[r²SCANh] OsSbTe (space group P2₁/c): calculated E_g^dir = 1.81 eV, calculated E_g^SOC = 1.42 eV, D_calc = 10.96 g/cc, signed distance to the hull of all other phases (positive above) = -12 meV per atom [lab value: density 10.96 g/cm³ (arsenopyrite type, 298 K, X-ray density)]
[HSE06 hybrid DFT] Sc₂(SeO₃)₃ (scandium(III) selenite) (space group P6₃/m): calculated E_g^dir = 5.84 eV, calculated E_g^SOC = 5.71 eV
[HSE06 hybrid DFT] CaNb2O6 (space group Pbcn): calculated E_g^dir = 5.42 eV, calculated E_g^SOC = 5.33 eV
[HSE06 hybrid DFT] ZnGaSbTe (space group R3m): calculated E_g^dir = 1.30 eV, calculated E_g^SOC = 1.04 eV
[HSE06 hybrid DFT] Cd3BeS4 (space group I-42m): calculated E_g^dir = 2.75 eV, calculated E_g^SOC = 2.72 eV
[r²SCANh] K₃In₂Te₄ (space group P1): calculated E_g^dir = 2.11 eV, calculated E_g^SOC = 1.91 eV, D_calc = 3.81 g/cc, signed distance to the hull of all other phases (positive above) = 46 meV per atom
[HSE06 hybrid DFT] Hf₂ZrGeO₈ (space group I-42m): calculated E_g^dir = 6.11 eV, D_calc = 8.29 g/cc, signed distance to the hull of all other phases (positive above) = 15 meV per atom
[r²SCAN+U] Ca₂NiTeO₆ (space group P2₁/c): calculated E_g^dir = 3.28 eV
[HSE06 hybrid DFT] RbCaVO₄ (space group P2₁/m): calculated E_g^dir = 5.68 eV
[HSE06 hybrid DFT] pyrochlore Tl₂Pt₂O₇: calculated E_g^dir = 2.00 eV
[HSE06 hybrid DFT] AsSe2 (space group C2): calculated E_g^dir = 2.05 eV, calculated E_g^SOC = 1.60 eV
[HSE06 hybrid DFT] SrPb₂Cl₆ (space group Pnma): calculated E_g^dir = 5.11 eV, calculated E_g^SOC = 4.34 eV
[HSE06 hybrid DFT] ZnInGaO₄ (IGZO) (space group Imma): calculated E_g^dir = 3.38 eV [lab value: ZnInGaO4 (R-3m): band gap 3.5 eV (single crystal)]
[HSE06 hybrid DFT] Cu₂ZnSiTeSe₃ (space group P1): calculated E_g^dir = 1.79 eV, calculated E_g^SOC = 1.67 eV
[HSE06 hybrid DFT] Cd2GeS4 (space group I-42m): calculated E_g^dir = 3.16 eV, calculated E_g^SOC = 3.03 eV
[r²SCAN+rVV10] VSe₂ (vanadium(IV) selenide) (space group R3m): calculated E_g^dir = 0.64 eV